{"compound": "HgIr2S4", "space_group": "Fd-3m", "system": "at 300 K", "method": "r2SCAN", "50% thermal conductivity accumulation frequency at 100 nm grain size [cm^-1]": 89, "90% thermal conductivity accumulation frequency at 100 nm grain size [cm^-1]": 164}
{"compound": "magnesium hexafluorotitanate (MgTiF6)", "space_group": "R-3", "system": "at 600 K", "method": "r2SCAN", "50% thermal conductivity accumulation frequency at 100 nm grain size [cm^-1]": 107, "90% thermal conductivity accumulation frequency at 100 nm grain size [cm^-1]": 397}
{"compound": "Ba2ZnS3", "space_group": "Pnma", "system": "at 600 K", "method": "r2SCAN+rVV10", "50% thermal conductivity accumulation frequency at 100 nm grain size [cm^-1]": 44, "90% thermal conductivity accumulation frequency at 100 nm grain size [cm^-1]": 101}
{"compound": "Cu2MnInS4", "space_group": "I-42m", "system": "at 300 K", "method": "r2SCAN", "50% thermal conductivity accumulation frequency at 100 nm grain size [cm^-1]": 52, "90% thermal conductivity accumulation frequency at 100 nm grain size [cm^-1]": 106}
{"compound": "BaSc2Si3O10", "space_group": "P21/m", "system": "at 300 K", "method": "r2SCAN", "50% thermal conductivity accumulation frequency at 100 nm grain size [cm^-1]": 78, "90% thermal conductivity accumulation frequency at 100 nm grain size [cm^-1]": 341}
{"compound": "HfSi2O6", "space_group": "C2/c", "system": "at 600 K", "method": "r2SCAN", "50% thermal conductivity accumulation frequency at 100 nm grain size [cm^-1]": 89, "90% thermal conductivity accumulation frequency at 100 nm grain size [cm^-1]": 491}
{"compound": "Ca2RuSbO6", "space_group": "P21/c", "system": "at 600 K", "method": "r2SCAN", "50% thermal conductivity accumulation frequency at 100 nm grain size [cm^-1]": 85, "90% thermal conductivity accumulation frequency at 100 nm grain size [cm^-1]": 261}
{"compound": "BaZn2Si2O7", "space_group": "Cmcm", "system": "at 300 K", "method": "r2SCAN", "50% thermal conductivity accumulation frequency at 100 nm grain size [cm^-1]": 57, "90% thermal conductivity accumulation frequency at 100 nm grain size [cm^-1]": 159}
{"compound": "lanthanum lutetium oxide (LaLuO3)", "space_group": "R-3", "system": "at 300 K", "method": "r2SCAN", "50% thermal conductivity accumulation frequency at 100 nm grain size [cm^-1]": 64, "90% thermal conductivity accumulation frequency at 100 nm grain size [cm^-1]": 163}
{"compound": "Zn2GeSiN4", "space_group": "I-4", "system": "at 600 K", "method": "r2SCAN", "50% thermal conductivity accumulation frequency at 100 nm grain size [cm^-1]": 105, "90% thermal conductivity accumulation frequency at 100 nm grain size [cm^-1]": 178}
{"compound": "Ag2NiF4", "space_group": "Pbam", "system": "at 300 K", "method": "r2SCAN+U", "50% thermal conductivity accumulation frequency at 100 nm grain size [cm^-1]": 66, "90% thermal conductivity accumulation frequency at 100 nm grain size [cm^-1]": 297}
{"compound": "BaSr2Ca2F10", "space_group": "I4/mmm", "system": "at 300 K", "method": "r2SCAN", "50% thermal conductivity accumulation frequency at 100 nm grain size [cm^-1]": 82, "90% thermal conductivity accumulation frequency at 100 nm grain size [cm^-1]": 236}
{"compound": "K2MnU3O11", "space_group": "R-3c", "system": "at 300 K", "method": "r2SCAN+U", "50% thermal conductivity accumulation frequency at 100 nm grain size [cm^-1]": 55, "90% thermal conductivity accumulation frequency at 100 nm grain size [cm^-1]": 501}
{"compound": "Mn2FeCr3O8", "space_group": "R-3m", "system": "at 600 K", "method": "r2SCAN+U", "50% thermal conductivity accumulation frequency at 100 nm grain size [cm^-1]": 99, "90% thermal conductivity accumulation frequency at 100 nm grain size [cm^-1]": 266}
{"compound": "CuAlGeSe4", "space_group": "I-4", "system": "at 600 K", "method": "r2SCAN", "50% thermal conductivity accumulation frequency at 100 nm grain size [cm^-1]": 45, "90% thermal conductivity accumulation frequency at 100 nm grain size [cm^-1]": 72}
{"compound": "SmMoO4Cl", "space_group": "C2/m", "system": "at 300 K", "method": "r2SCAN", "50% thermal conductivity accumulation frequency at 100 nm grain size [cm^-1]": 47, "90% thermal conductivity accumulation frequency at 100 nm grain size [cm^-1]": 209}